First-principles data

In5GaSe8 (space group I-4) | DFT (r2SCAN) | mass density: 5.625 g/cm³ | avg. NN distance rNN: 2.601 Å | cell parameter a: 9.510 Å | c-axis lattice parameter: 8.328 Å | average distance from the Se site to its first coordination shell: 2.726 Å
ZnHg2Sb2 (space group #156) | DFT (PBEsol) | mass density: 9.397 g/cm³ | avg. NN distance rNN: 2.870 Å | cell parameter a: 4.330 Å | c-axis lattice parameter: 7.727 Å | average distance from the Hg site to its first coordination shell: 2.969 Å
Ge3SSe3Te2 (space group #156) | r²SCAN+D3(BJ) | mass density: 5.728 g/cm³ | avg. NN distance rNN: 2.593 Å | cell parameter a: 3.611 Å | c-axis lattice parameter: 19.06 Å | average distance from the Ge site to its 6 nearest neighbors: 2.627 Å
Ba8Cu3Au3Zn2 (space group P1) | DFT (r2SCAN) | mass density: 6.131 g/cm³ | avg. NN distance rNN: 2.964 Å | cell parameter a: 6.593 Å | b: 6.594 Å | c-axis lattice parameter: 13.36 Å
GeSc2Te4 (space group #119) | DFT (r2SCAN) | mass density: 5.464 g/cm³ | avg. NN distance rNN: 2.909 Å | cell parameter a: 5.909 Å | c-axis lattice parameter: 11.71 Å | average distance from the Sc site to its 6 nearest neighbors: 2.937 Å
PbSnBe2As4 (space group #82) | DFT (r2SCAN) | mass density: 5.855 g/cm³ | avg. NN distance rNN: 2.373 Å | cell parameter a: 5.657 Å | c-axis lattice parameter: 11.41 Å | average distance from the As site to its 2 nearest neighbors: 2.280 Å
PdRhTi6 (space group #200) | DFT (r2SCAN) | mass density: 6.513 g/cm³ | avg. NN distance rNN: 2.576 Å | cell parameter a: 5.021 Å | average distance from the Ti site to its 14 nearest neighbors: 2.918 Å
AlIr (space group #198) | DFT (r2SCAN) | mass density: 13.00 g/cm³ | avg. NN distance rNN: 2.493 Å | cell parameter a: 4.820 Å | average distance from the Ir site to its 7 nearest neighbors: 2.584 Å; vs lab value: AlIr (Pm-3m): density 13.709 g/cm³ (X-ray)
Ta4TiCrFe2 (space group P4/mmm) | DFT (PBEsol) | mass density: 13.26 g/cm³ | avg. NN distance rNN: 2.646 Å | cell parameter a: 3.047 Å | c-axis lattice parameter: 12.61 Å | average distance from the Cr site to its 14 nearest neighbors: 2.806 Å
Co5Pb (space group Cmmm) | DFT (PBEsol) | mass density: 11.35 g/cm³ | avg. NN distance rNN: 2.437 Å | cell parameter a: 3.681 Å | b: 10.93 Å | c-axis lattice parameter: 3.650 Å | average distance from the Pb site to its 12 nearest neighbors: 2.665 Å
Pd3MnLa2P4 (space group #115) | DFT (PBEsol) (remark: not the ground state) | mass density: 7.456 g/cm³ | avg. NN distance rNN: 2.566 Å | cell parameter a: 4.254 Å | c-axis lattice parameter: 9.551 Å | average distance from the Pd site to its first coordination shell: 2.420 Å
Sc3Co4Zn (space group R-3m) | DFT (PBEsol) | mass density: 6.656 g/cm³ | avg. NN distance rNN: 2.528 Å | cell parameter a: 4.257 Å | c-axis lattice parameter: 20.80 Å | average distance from the Co site to its first coordination shell: 2.717 Å
ZnMgTe2 (space group #156) | hybrid DFT (HSE06) | mass density: 4.579 g/cm³ | avg. NN distance rNN: 2.706 Å | cell parameter a: 4.438 Å | c-axis lattice parameter: 14.66 Å | average distance from the Mg site to its 4 nearest neighbors: 2.766 Å
Ta4AuC2Bi (space group P-6m2) | DFT (r2SCAN) | mass density: 15.25 g/cm³ | avg. NN distance rNN: 2.383 Å | cell parameter a: 3.301 Å | c-axis lattice parameter: 13.31 Å | average distance from the Bi site to its 6 nearest neighbors: 2.982 Å
CrMg4STe4 (space group #82) | DFT (r2SCAN) | mass density: 3.765 g/cm³ | avg. NN distance rNN: 2.598 Å | cell parameter a: 10.19 Å | c-axis lattice parameter: 5.874 Å | average distance from the Cr site to its 4 nearest neighbors: 2.716 Å
Ga5N3PAs (space group #44) | DFT (r2SCAN) | mass density: 5.540 g/cm³ | avg. NN distance rNN: 2.105 Å | cell parameter a: 3.517 Å | b: 3.518 Å | c-axis lattice parameter: 24.06 Å | average distance from the Ga site to its first coordination shell: 2.117 Å
LaIr2SnSi (space group I4mm) | DFT (r2SCAN) | mass density: 11.24 g/cm³ | avg. NN distance rNN: 2.604 Å | cell parameter a: 4.239 Å | c-axis lattice parameter: 11.02 Å | average distance from the Sn site to its 5 nearest neighbors: 2.696 Å
HfPo (space group #194) | DFT (r2SCAN) | mass density: 12.47 g/cm³ | avg. NN distance rNN: 3.036 Å | cell parameter a: 3.730 Å | c-axis lattice parameter: 8.562 Å | average distance from the Hf site to its 6 nearest neighbors: 3.036 Å; vs lab value: a = 4.058, c = 6.717 Å (NiAs type, 298 K)
HfNa2Cs2S4 (space group #21) | hybrid DFT (HSE06) | mass density: 3.272 g/cm³ | avg. NN distance rNN: 2.764 Å | cell parameter a: 6.670 Å | b: 14.16 Å | c-axis lattice parameter: 6.647 Å | average distance from the S site to its 3 nearest neighbors: 2.642 Å
CrSb2Se6 (space group #146) | r²SCAN+rVV10 | mass density: 5.514 g/cm³ | avg. NN distance rNN: 2.577 Å | cell parameter a: 6.491 Å | c-axis lattice parameter: 19.05 Å | average distance from the Sb site to its 4 nearest neighbors: 2.724 Å
MgSr2O2I2 (space group #12) | DFT (PBEsol) | mass density: 4.764 g/cm³ | avg. NN distance rNN: 2.409 Å | cell parameter a: 12.11 Å | b: 4.087 Å | c-axis lattice parameter: 8.114 Å | conventional unit-cell parameter β: 122.6 degrees
Rb2TiH5 (space group P4/mmm) | DFT (r2SCAN) | mass density: 2.367 g/cm³ | avg. NN distance rNN: 2.151 Å | cell parameter a: 6.467 Å | c-axis lattice parameter: 3.754 Å | average distance from the H site to its first coordination shell: 1.873 Å
WLaMg2O6 (space group #146) | DFT (r2SCAN) | mass density: 6.613 g/cm³ | avg. NN distance rNN: 2.034 Å | cell parameter a: 5.408 Å | c-axis lattice parameter: 13.90 Å | average distance from the La site to its 6 nearest neighbors: 2.503 Å
chalcopyrite magnesium germanium phosphide | DFT (r2SCAN) | mass density: 3.000 g/cm³ | avg. NN distance rNN: 2.382 Å | cell parameter a: 5.757 Å | c-axis lattice parameter: 10.62 Å | average distance from the Mg site to its 4 nearest neighbors: 2.536 Å; vs lab value: MgGeP2 (sphalerite, F-43m): density 2.92 g/cm³ (298 K, X-ray)